| Crystal | Symmetry | System | Method | Remark | Result |
|---|---|---|---|---|---|
| Os | No. 194 | free-standing 1.08 nm thick (0001) film, 5 atomic layers, with 7.7 N atoms/nm² adsorbed in an ordered layer on the top face, 300 K, current along [1-100] | RPBE on rescaled r2SCAN geometries | not checked against measurements | ballistic conductance divided by width (G_b/W) 16.9 G₀/nm; ballistic conductance normalised to cross-sectional area 1.20 ×10¹⁵ S/m²; Sharvin conductance per unit area relative to the bulk value 1.08; conductivity relative to bulk at the same constant relaxation time 0.729; fraction of the adsorbate-free film's ballistic conductance along the same lattice direction 0.779 |
| NO on the Si/Ti-terminated C54 TiSi2(131) surface (a < b < c setting) | - | - | r2SCAN+rVV10//rev-vdW-DF2 | the same calculation in rev-vdW-DF2 missed its lab check | adsorption energy (negative values indicate binding) -3.80 eV; reaction energy to form it from the gases NH3, H2O and H2 0.66 eV |
| baddeleyite-type HfO2 | - | (Ba_Hf + Ti_Hf) complex, charge -1, spin 1/2, about C1 symmetry, nucleus: Hf with 7 O at 2.04 to 2.20 Å, 2.15 Å from the atom with the most spin | PBEsol on HSE06 geometries | this charge is never the stable one | ∫(ρ↑ − ρ↓) dV over the atom's Voronoi cell -0.005 electrons |
| hydroxyl-covered wurtzite-type ZnO(0001) bearing 5.6 bridge-bonded OH groups per square nanometer | - | N atom (bonded to H and 2 C, and to Zn of the surface; donating an H bond to O) of intact adsorbed HNMe2, coverage 0.92 per nm² | r2SCAN ΔSCF on r2SCAN+rVV10 geometries | the slab has an unscreened polarization field; the slab's own field lowers the top's lines by roughly 0.2 eV against the substrate's; a bond of the surface opens | N 1s binding energy (referenced to the vacuum level of the adsorbate-free surface, calibrated to one measured line) 403.34 eV |
| Ru | No. 194 | Al-S pair (Al on Ru's site and S on Ru's site), 96-site supercell, 3.08 Å apart, on lattice sites 2.65 Å apart, sharing 2 host neighbours | RPBE on rescaled r2SCAN geometries | the same calculation in r2SCAN missed its lab check on indium's pairs in Cu and Ag; the interaction reaches far, so further shells and periodic images may matter | binding energy E_b (positive values indicate an attractive interaction) 0.297 eV |
| CH3C(CH3)N* → CH3C(CH2)N* + H* on Al/Cu-terminated η2-CuAl(001) (axes b < c < a) | - | - | r2SCAN+rVV10//rev-vdW-DF2 | not checked against measurements | reaction energy for separately adsorbed reactants and products 0.05 eV |
| corundum (Al2O3) | - | Ca_Al defect, charge +1, spin 1, about C1 symmetry | r2SCAN on HSE06 geometries | - | summed spin population Σρ(Al) -0.03 electrons; summed spin population Σρ(Ca) 0.03 electrons; summed spin population Σρ(O) 2.00 electrons |
| intermetallic RhAl | No. 221 | dissolved Co, rich limits set by the pure elements or spontaneous vacancies, ignoring other compounds | optB86b-vdW on r2SCAN geometries | the same calculation in r2SCAN missed its lab check; this route is in doubt | activation energy for Rh-vacancy-mediated diffusion at equilibrium under Rh-rich conditions, referenced to the most stable site 5.84 eV; activation energy for Rh-vacancy-mediated diffusion at equilibrium under Al-rich conditions, referenced to the most stable site 3.31 eV |
| (2×1)-reconstructed Si(100) surface with each dimer capped by one OH and one H and all OH on the same side of the row | - | band of the Si-O stretch of OH bonded to Si (one mode per cell) at the reacting site after the step O-H* + MoO2Cl2 → O-MoO2Cl* + HCl, 1.2 nm² cell | DFT (PBEsol) | the product may have lower forms | harmonic frequency 766 cm⁻¹ |
| an extra Rh atom in borophosphosilicate glass with three B and two P to 14 Si | - | mean over cells' lowest sites | HSE06 on r2SCAN geometries | not checked against measurements; the glass is a bond-switching model; inside a band | (2+/3+) defect level above the top of the valence band -0.42 eV |
| the reaction NiCl2* → NiCl* + Cl* on Al/Ni-terminated NiAl(110) precovered with 12.8 Al per nm² | - | 0.94 nm² cell | harmonic transition-state theory on r2SCAN+rVV10//rev-vdW-DF2 | the same calculation in rev-vdW-DF2 missed its lab check on clean surfaces' barriers; it may split as it lands | log10 of the forward rate constant in s⁻¹ at 200 °C 5.6; log10 of the forward rate constant in s⁻¹ at 300 °C 6.8; log10 of the forward rate constant in s⁻¹ at 400 °C 7.7 |
| clean Ta(110) | - | Si atom (in C6H18N3Si; bonded to 3 N, and to Ta of the surface) of reacted SiH(NMe2)3 (split into C6H18N3Si (on Ta) and H (on Ta)), coverage 0.81 per nm² | RPBE ΔSCF on r2SCAN+rVV10 geometries | not checked against measurements; other products may be lower | core-level Si 2p3/2 binding-energy shift (relative to Si bonded to H and 3 N in gaseous SiH(NMe2)3, after adding the adsorbate-free surface's work function) -0.73 eV |
| a-In–Ga–Zn–O with cation ratio In:Ga:Zn = 3:1:1 | - | O atom (bonded to 1 In and 2 Ga; 3.92 Å from the defect) at an O vacancy with one H 3.6 Å away (charge -1; as H on metal; the missing O was bonded to 2 In and 1 Zn; the metals nearest to the vacant site are In at 1.6 Å, In at 2.1 Å, In at 2.2 Å, Zn at 2.6 Å and Zn at 3.1 Å) | DFT (r2SCAN) | not checked against measurements; a learned potential made the glass; it may ionize in a larger cell; metals trap two of the electrons, and in HSE06 such forms are almost never as stable as charge +1; without the cell's charged background, about 0.2 eV higher per unit of positive charge; with the core hole its sign may differ | O 1s binding energy shift in the initial-state approximation, relative to the O mean in the pristine film -0.41 eV; initial-state oxygen 1s core-electron binding energy minus that of the same atom without the defect -0.14 eV |
| GaAs (gallium arsenide) | - | (As_Ga + O_As) complex, charge 0, spin 1/2, about C3v symmetry, nucleus: As with 4 Ga at 2.45 to 2.51 Å, 4.54 Å from the atom with the most spin, mean of 6 alike | hybrid DFT (HSE06) | this charge is never the stable one; the cell is far too small for this state; the isotropic part lacks core polarization; in a test radical the isotropic part was over 25% off the all-electron value | ⁷⁵As isotropic hfcc 74.8 MHz; ⁷⁵As anisotropic hyperfine constant b (A∥ = a + 2b) 2.85 MHz |
| a Si dangling bond (backed by three Si) with added NH2 near the interface of HfO2 on Si(001) | - | 0.7 Å into the Si from interface 2, the lower (001) face of Si against HfO2 | DFT (r2SCAN) | one site in one model; shallow levels aren't counted; a lower structure may be missing; the passivant also bonds to other atoms; its depth differs with its charge | Fermi-level-independent charge state within the band gap of Si 0.00 e |
| aqueous oxidation of the Si-C bond in Si(OH)F2-CH2SiH3, a cluster model of SiC or SiCO, by H2O2 | - | 3 further explicit waters, etchant at 1 mol/L, multistep oxidation | r2SCAN-D4/SMD//B3LYP-D4 | this method missed its lab check | Gibbs free energy of association of the separated reactants into the reactant complex at 25 °C 16.5 kJ mol⁻¹; Gibbs free energy of the intermediate (adduct) relative to the separated reactants at 25 °C 47.0 kJ mol⁻¹; relative Gibbs free energy of transition state 2 vs. separated reactants, C–O bond forming, Si–C and O–O bonds breaking and H transfer, at 25 °C 80.2 kJ mol⁻¹; free energy of the product complex with respect to the isolated reactants at 25 °C -301.4 kJ mol⁻¹ |
| amorphous oxide of In and Ga in the atomic ratio 2:1 | - | O atom (bonded to 3 In and 1 Ga; 2.47 Å from the defect) at an O vacancy holding one H (charge +1; as H on metal; the missing O was bonded to 2 In and 1 Ga; nearest metals Ga at 2.0 Å, In at 2.1 Å, In at 2.2 Å, In at 3.4 Å and In at 3.6 Å) | LAK on r2SCAN geometries | such values missed their lab check; a learned potential made the glass; includes a lasting rearrangement of the glass | ¹⁷O C_Q -1.85 MHz |
| *CH3CH2OH → *CH3CHOH + *H on Ir(111) predosed with chlorine to 7.8 atoms nm⁻² | - | 1.03 nm² cell | harmonic transition-state theory on optB88-vdW//rev-vdW-DF2 | the same calculation in rev-vdW-DF2 missed its lab check on clean surfaces' barriers; the search may have missed a lower arrangement of the layer; the barrier may be too low, as DFT didn't follow the whole path | 300 °C reverse rate constant per site at unit coverages, log10(k/s⁻¹) 12.2; log10(s_r) at 300 °C, with s_r the reactive sticking coefficient without blocking by the layer -6.0 |
| insertion reaction MoBr4 + SiH2 → Mo(SiH2Br)Br3 in the gas phase | - | - | ωB97M-V//ωB97X-D3(BJ) | this method missed its lab check on transition metals' reaction enthalpies | enthalpy change from reactants to products at 298 K -228.1 kJ mol⁻¹; Gibbs free energy of reaction at 100 °C and 1 bar -174.3 kJ mol⁻¹; Gibbs free energy of reaction at 200 °C and 1 bar -159.3 kJ mol⁻¹; Gibbs free energy of reaction at 300 °C and 1 bar -144.3 kJ mol⁻¹; Gibbs free energy of reaction at 400 °C and 1 bar -129.3 kJ mol⁻¹ |
| Ga3AlP4 (gallium aluminum phosphide) | No. 215 | La_Al defect, an ordered alloy | DFT (r2SCAN) | - | Q_Bader(La), q = 0 1.67 e |
| heavily doped AlP (F-43m) with 3.12% substitution of P by Ge ([Ge] = 7.6×10²⁰ cm⁻³) | - | periodic array of neutral dopants, at the undoped r2SCAN lattice, site symmetry -43m, no spin-orbit coupling | DFT (r2SCAN) | not checked against measurements; another form is close in energy, and other methods may prefer it; its carriers are neither clearly free nor bound; the valence band edge is ill-defined | calculated mean energy of the minority-spin in-gap impurity band above the valence band maximum 0.22 eV; calculated E_min − E_V for the minority-spin impurity band in the band gap -0.06 eV; calculated upper limit of the minority-spin band of impurity gap states above the valence-band maximum (VBM) 0.41 eV; degree of filling of the minority-spin dopant band in the forbidden gap 67 %; fraction of the minority-spin in-gap impurity band localized on Ge 31 %; percentage of the dopant-induced minority-spin band in the gap residing on the atoms next to germanium 16 % |
| substitutional Pt on the Pd site in amorphous Pd80Si20 | - | mean over sites | PBEsol on r2SCAN geometries | the same calculation in r2SCAN missed its lab check; a learned potential made the glass; sites were chosen for an easy hop of the host's atom | ΔQ relative to Pd self-diffusion (ΔE_m − E_b, vacancy mechanism, E_b > 0 for attraction) 0.05 eV |
| Ce-doped polar orthorhombic ZrO2 (Pca2₁) with Ce on 12.5% of cation sites | - | (001) film at 0% biaxial strain, one quasi-random Zr28Ce4O64 cell, uniform polarization reversal with oxygen crossing the cation planes, through Pbcm | HSE06 on r2SCAN+rVV10 geometries | - | calculated VBM–CBM gap (at the transition state) 3.84 eV |
| zincblende CSi | - | Fe_C defect, charge +3, 3 unpaired electrons, Fe relaxed off the site, like an interstitial beside a vacancy, no free-carrier scattering | PBEsol (partly with r2SCAN force constants) + T-matrix and Boltzmann transport | the same calculation in r2SCAN missed its lab check on dopants that give free carriers; the defect's scattering is probably a little low; leaves out scattering by the defect's spin or reorientation; may not be converged in the phonon mesh; from a small supercell, whose images affect the defect strongly | lattice contribution to the thermal conductivity at 300 K with 1 × 10¹⁷ defects per cm³ 480 W/m-K; lattice thermal conductivity at 300 K for a defect concentration of 1 × 10¹⁸ cm⁻³ 455 W/m-K; lattice heat conductivity for 1 × 10¹⁹ defects per cubic centimeter at 300 K 335 W/m-K; lattice thermal conductivity at 300 K for a defect concentration of 1 × 10²⁰ cm⁻³ 160 W/m-K |
| zinc-blende InP | F-43m | Mg on In's site next to Si on In's site, in its lowest form at each charge | DD-r2SCAN | - | P_min (q = 0), lowest principal value of the elastic dipole tensor P_ij (P > 0 for expansion) -9.1 eV; median of the three elastic dipole tensor eigenvalues for the defect with charge 0 (positive when the crystal tends to expand) -8.7 eV; largest eigenvalue of the defect force-dipole tensor at charge 0 (positive when the defect expands the lattice) -8.1 eV |
| Ga2O3 in the amorphous state | - | O atom (bonded to 2 Ga; 3.47 Å from the defect) at interstitial H (charge -1; as H on metal; nearest metals Ga at 1.5 Å, Ga at 2.2 Å, Ga at 2.7 Å, Ga at 2.8 Å and Ga at 2.9 Å) | LAK on r2SCAN geometries | such values missed their lab check; a learned potential made the glass; usually not the lowest form at this charge; the sign means little, as η is near 1 | ¹⁷O C_Q -5.18 MHz |
| zinc-blende boron nitride | - | Cu-on-B substitution, charge 0, spin 1, about C2v symmetry, nucleus: N with 4 B at 1.55 to 1.57 Å, 3.98 Å from the atom with the most spin, mean of 2 alike | hybrid DFT (HSE06) | - | local p-channel spin population (PAW-sphere projection) 0.020 electrons |
| clean Mo(110) | - | band of the antisymmetric C-H stretch of CH3 bonded to N (2 modes per cell) at the reacting site after the step NMe2* → NMe* + CH3* (earlier: NMe2 is adsorbed alone), 1.1 nm² cell | r2SCAN+rVV10 | the product may have lower forms | ⟨d⟩ of the stretching bonds 1.096 Å; Cartesian IFC between the bonded atoms in the bond direction 28.9 eV/Å² |
| amorphous In2O3 | - | O atom (of those within 4 Å) whose 1s level changes most at an O vacancy (charge 0) | r2SCAN with half a core hole | such values missed their lab check; a learned potential made the glass; most sites may ionize in a larger cell; some sites aren't minima in HSE06; some sites include a lasting rearrangement of the glass | normalized first moment of the O K-edge absorption spectrum over 528–548 eV (1 eV broadening, calibrated to the measured ZnO peak, 21-site average) 538.14 eV; O K-edge absorption centroid (528–548 eV, 1 eV broadening, calibrated to the measured ZnO peak, minimum over 21 sites) 537.64 eV; highest O K-edge XAS centroid among 21 sites (528–548 eV window, 1 eV broadening, aligned to the experimental peak of ZnO) 538.75 eV; O K-edge centroid scatter (1σ, 21 sites) 0.28 eV; mean O K-edge centroid energy for O bonded to 3 In (8 sites, 528–548 eV window, 1 eV broadening, calibrated against the experimental ZnO peak) 538.20 eV; mean O K-edge centroid energy for O bonded to 4 In (13 sites, 528–548 eV window, 1 eV broadening, calibrated against the experimental ZnO peak) 538.11 eV |
| hexagonal La2O3 | P-3m1 | Hf on La's site next to Zr on La's site, charge +1, spin 1/2, about Cs symmetry, nucleus: O with 1 Zr at 2.05 Å and 3 La at 2.44 to 2.80 Å, part of the defect, 2.05 Å from the atom with the most spin | PBEsol on HSE06 geometries | this charge is never the stable one | ¹⁷O Fermi contact term -9.34 MHz; ¹⁷O dipolar hyperfine coupling T (A∥ = a_iso + 2T) -1.40 MHz; electric quadrupole interaction constant eQV_zz/h of O-17 0.81 MHz; ∫(ρ↑ − ρ↓) dV over the atom's Voronoi cell 0.015 electrons |
| splitting of surface-bound SiHCl3 into adsorbed SiHCl2 and one chlorine adatom on the silicon-terminated (112) face of tetragonal MoSi2 precovered with 12.1 oxygen atoms per square nanometer | - | 1.24 nm² cell | r2SCAN+rVV10//rev-vdW-DF2 | the same calculation in rev-vdW-DF2 missed its lab check on clean surfaces' barriers; the layer has a lower arrangement that the search missed; the surface itself rearranges; may include a further rebuilding of the surface; the barrier may be too low, as DFT didn't follow the whole path; it binds differently on the clean surface | transition-state destabilization relative to the clean surface, both energies referenced to the gas (positive = less stable) 0.55 eV |
| the reaction Ni(CH2CHCH2)(Cp)* → Ni(CH2CCH2)(Cp)* + H* on Ni-terminated δ-Ni2Si(100) (axes b < a < c) precovered with 2.9 N(CH3)2 per nm² | - | 1.05 nm² cell | harmonic transition-state theory on r2SCAN+rVV10//rev-vdW-DF2 | the same calculation in rev-vdW-DF2 missed its lab check on clean surfaces' barriers; the layer rearranges into a higher form than its reference, and a lower one may exist; an adsorbate's ring lies on the surface, and has nearly left its metal; may be too fast, as any rise to the separated fragments isn't counted | log10 of the forward rate constant in s⁻¹ at 200 °C 4.0; log10 of the forward rate constant in s⁻¹ at 300 °C 5.7; log10 of the forward rate constant in s⁻¹ at 400 °C 6.9 |